* GaAl (space group Aem2): r2SCAN meta-GGA total magnetic moment per atom 0.00 μ_B/atom